Computed values

1. HgZn4Se4Te (space group Imm2): PET-OMAD-S+D3(BJ) (machine-learned potential) lowest q = 0 optical phonon frequency ν_opt (minus sign if imaginary) 25.03 1/cm
2. ordered Ge0.25Sn0.75O2 (space group Pmmm): GW (G0W0 from r2SCAN) computed smallest direct gap 2.807 eV
3. Sc3VO4Cl4 (space group Fmm2): r2SCAN+D3(BJ) atomic volume 18 Å^3/atom
4. Nb2GaC MAX phase, +1.5% biaxial strain in the (0001) plane, other dimensions held: DFT-HSE06 computed band-gap energy 0.0 eV
5. BaIr2Cd (space group R-3m): DFT-PBEsol atomic volume 25 Å^3/atom
6. GaAlBP3 (space group P3m1): DFT (LDA) atomic volume 17 Å^3/atom
7. rhombohedral MoB2, at 2.5 GPa: PET-MAD-S 1.6 (machine-learned potential) (remark: without LO-TO splitting) maximum zone-center phonon frequency (no LO-TO splitting) 902 1/cm
8. ordered VCoSi0.25Ge0.75 (space group P-43m): TASK m_e* 0.42 m₀
9. ZnHfBi (space group P4/nmm): DFT-r2SCAN formation energy per atom -0.2 eV per atom
10. V4Ni (space group C2/m), +1.5% biaxial strain in the (001) plane: DFT-PBEsol (remark: without LO-TO splitting) maximum zone-center phonon frequency (no LO-TO splitting) 293 1/cm
11. ZrIr (space group Cmcm): r2SCAN+SOC electronic DOS in a window of about ±0.2 eV centered on the Fermi energy 0.692 states/eV per atom
12. Sc2HfGa (space group P4/mmm): SG4 formation energy per atom -0.3 eV per atom